The reaction AlH2* + F* + H2(g) → AlH3* + HF(g) at a top Al atom (originally bonded to 5 F) on α-AlF3(01-12) at the pentacoordinated surface site (in-plane supercell area: 1.92 nm2) was studied in RPBE//r2SCAN+rVV10 (remark: not checked against measurements), where its reaction energy of the ligand's uptake equals 1.86 eV. Within r2SCAN+rVV10, the reaction La* + TMEDA(g) → La(TMEDA)* (TMEDA = tetramethylethylenediamine) at a top La atom (originally bonded to 9 F) on LaF3(0001) (1.33 nm² cell) (remark: not checked against measurements) is found to have a reaction energy of the ligand's uptake of -1.36 eV. Within HSE06-D3(BJ)//r2SCAN+rVV10, the reaction Ga* + N2H4(g) → Ga(N2H4)* at a top Ga atom (originally bonded to 3 F and 2 O) on F-terminated β-Ga2O3(010) (11.6 F/nm²) (in-plane supercell area: 1.37 nm2) (remark: not checked against measurements; the surface is metastable, as it has a lower form) is found to have a reaction energy of the ligand's uptake of -2.19 eV. Within HSE06-D3(BJ)//r2SCAN+rVV10, the reaction Al(NMe2)2* + F* + HNMe2(g) → Al(NMe2)3* + HF(g) at a top Al atom (originally bonded to 3 F and 3 O) on fluorinated α-Al2O3(0001), with 10.2 F per nm² (in a rebuilt form of the surface, 1.37 nm² cell) (remark: not checked against measurements; a state may be metastable; the starting site has a lower form; the surface has many rebuilt forms, and lower ones may exist) is found to have a reaction energy of the ligand's uptake of 1.26 eV. Within HSE06-D3(BJ)//r2SCAN+rVV10, the reaction Hf* + CF3COOH(g) → Hf(CF3COO)* + H* (on O) at a top Hf atom (originally bonded to 6 O) on clean m-HfO2(-111) (in-plane supercell area: 1.31 nm2) (remark: not checked against measurements) is found to have a reaction energy of the ligand's uptake of -2.98 eV. The reaction Zr(OCH3)* + F* + Si(CH3)3(OCH3)(g) → Zr(OCH3)2* + SiF(CH3)3(g) at a top Zr atom (originally bonded to 6 F) on β-ZrF4(-111) (1.80 nm² cell) was studied in ωB97M-V//r2SCAN+rVV10 (remark: not checked against measurements), where its reaction energy of the ligand's uptake equals -0.23 eV. Within ωB97M-V//r2SCAN+rVV10, the reaction Zr(acac)2* + F* + Sn(acac)2(g) → Zr(acac)3* + SnF(acac)(g) at a top Zr atom (originally bonded to already come out onto the surface, 6.4 Å from its site, and has 6 F) on F-covered monoclinic ZrO2(-111), 18.0 F atoms/nm² (with surface reconstruction, 1.33 nm² surface cell) (remark: not checked against measurements; crowded by its periodic images; includes a rearrangement of the surface; the surface has many rebuilt forms, and lower ones may exist; the surface is metastable, as it has a lower form) is found to have a reaction energy of the ligand's uptake of -0.27 eV. The reaction Zr(CH3)2* + F* + Al(CH3)3(g) → Zr(CH3)3* + AlF(CH3)2(g) at a top Zr atom (originally bonded to 6 F) on β-ZrF4(100) surface (in-plane supercell area: 1.54 nm2) was studied in ωB97M-V//r2SCAN+rVV10 (remark: not checked against measurements), where its reaction energy of the ligand's uptake equals 0.95 eV. The reaction Hf(HCOO)2* + F* + HCOOH(g) → Hf(HCOO)3* + HF(g) at a top Hf atom (originally bonded to 6 F) on amorphous HfF4 (1.39 nm² cell) was studied in RPBE//r2SCAN+rVV10 (remark: not checked against measurements; one site of one small amorphous model), where its reaction energy of the ligand's uptake equals 0.45 eV. The reaction InCl3(NMe3)* + NMe3(g) → InCl3(NMe3)2* at a top In atom (originally bonded to 5 O) on pristine bixbyite In2O3(111) surface (in-plane supercell area: 1.78 nm2) was studied in rev-vdW-DF2//r2SCAN+rVV10 (remark: not checked against measurements; a state may be metastable), where its reaction energy of the ligand's uptake equals 0.02 eV.